B2GP-PLYP-D3(BJ)//ωB97X-D3(BJ) predicts that the gas-phase electron-impact dissociative ionization e + GeHCl2 → GeCl2⁺ + H + 2e (remark: not checked against measurements) has a thermodynamic threshold energy at 0 K of 11.32 eV.
PBE0-D3(BJ)//ωB97X-D3(BJ) predicts that the gas-phase dissociative electron attachment e⁻ + SiMe3(CF3) → SiMe3 + CF3⁻ (remark: not checked against measurements) has a thermodynamic threshold energy at 0 K of 2.27 eV.
CCSD(T)//ωB97X-D3(BJ) predicts that SiH3⁻ formation from B(SiH3)3 by gas-phase DEA with loss of neutral B(SiH3)2 (remark: not checked against measurements) has a thermodynamic threshold energy at 0 K of 2.09 eV.
B2GP-PLYP-D3(BJ)//ωB97X-D3(BJ) predicts that the appearance of Cl⁺ from gaseous MnO3Cl under electron impact (co-products: MnO3 + 2 e⁻) (remark: not checked against measurements; the double hybrid and the other functionals disagree) has a thermodynamic threshold energy at 0 K of 16.69 eV.
CCSD(T)//ωB97X-D3(BJ) predicts that the gas-phase dissociative ionization e⁻ + CH2FCH=CH2 → C2H3 + CH2F⁺ + 2 e⁻ (parent molecule: 3-fluoropropene) has a thermodynamic threshold energy at 0 K of 13.31 eV.
r2SCAN-D4//ωB97X-D3(BJ) gives the gas-phase dissociative ionization e⁻ + Hf(OEt)3 → Hf(OEt)2⁺ + OEt + 2 e⁻ (remark: not checked against measurements; a structure keeps a stray imaginary mode) a thermodynamic threshold energy at 0 K of 10.81 eV.
PBE0-D3(BJ)//ωB97X-D3(BJ) gives the gas-phase dissociative electron attachment e⁻ + Ag(Me-amd) → Ag⁻ + Me-amd (Me-amd: N,N'-dimethylacetamidinato) (remark: not checked against measurements) a thermodynamic threshold energy at 0 K of 0.62 eV.
PBE0-D3(BJ)//ωB97X-D3(BJ) gives gas-phase dissociative attachment (e + Rh(OH) → OH + Rh⁻) (remark: not checked against measurements; an atom's spin-orbit lowering may be too small) a thermodynamic threshold energy at 0 K of 2.00 eV.
ωB97M-V//ωB97X-D3(BJ) gives the dipolar dissociation (DD) channel e⁻ + Si(NCO)2 → [NCO]⁻ + [Si(NCO)]⁺ + e⁻ (gas phase) (remark: not checked against measurements) a thermodynamic threshold energy at 0 K of 8.02 eV.
ωB97M-V//ωB97X-D3(BJ) gives the gas-phase dissociative ionization e⁻ + IrCp(PMe3) → Ir(PMe3)⁺ + Cp + 2 e⁻ (remark: not checked against measurements) a thermodynamic threshold energy at 0 K of 9.75 eV.
PBE0-D3(BJ)//ωB97X-D3(BJ) predicts that the gas-phase dissociative electron attachment e⁻ + Mo(NtBu)Br → Mo(NtBu) + Br⁻ (remark: not checked against measurements; a ground state's spin is unsure) has a thermodynamic threshold energy at 0 K of 1.41 eV.
ωB97M-V//ωB97X-D3(BJ) predicts that ion-pair production in the gas phase (e + MoO2ClI → MoOClI⁺ + O⁻ + e) (remark: not checked against measurements) has a thermodynamic threshold energy at 0 K of 13.31 eV.